Computed values

When the (10-14) surface of Al2Cr2V2O9 (P-3c1) is calculated with r2SCAN meta-GGA, the specific surface energy is 1.74 J/m². When the (111) surface plane of Zn7Be24GeTe32 (Cm) is calculated with r2SCAN meta-GGA, the specific surface energy is 0.33 J/m². We ran r2SCAN meta-GGA on the (013) surface plane of YPd2Cu6Au4 (Immm) and found that its specific surface energy is 1.34 J/m². When the (001) surface of Li2Sc3Zr5N9 (P2/m) is calculated with r2SCAN meta-GGA, the specific surface energy is 0.54 J/m². We ran r2SCAN meta-GGA on the (10-11) surface plane of MgHf3N4 (P6_3/mmc) and found that its specific surface energy is 2.13 J/m². When the (110) surface of K3ZnH5 (I4/mcm) is calculated with r2SCAN meta-GGA, the specific surface energy is 0.32 J/m². When the (001) surface plane of high-temperature tetragonal niobium oxyphosphate is calculated with r2SCAN meta-GGA, the specific surface energy is 0.40 J/m². We ran r2SCAN meta-GGA on the (110) surface plane of LaP3N6 (Pa-3) and found that its specific surface energy is 1.57 J/m².